Computed values

According to r2SCAN+rVV10, the band of the Si-O stretch of O bonded to La and Si (the lower in wavenumber of 2 such; one mode per cell) at the reacting site before the step La-O-H* + HfCl4 → La-O-HfCl3* + HCl (earlier: LaCp3 binds at O-H and loses Cp as CpH, then H2O replaces the grafted group's Cp with OH, releasing CpH (twice)) on (101)-oriented alpha-cristobalite SiO2 with 4.9 Q3 Si-OH surface sites per nm² (1.6 nm² cell) (remark: other bonds also changed, which the equation doesn't show) has a mean bond length ⟨r⟩ of the stretching bonds of 1.578 angstrom and a longitudinal interatomic force constant (Cartesian IFC) of the bond of 33.5 eV/Å².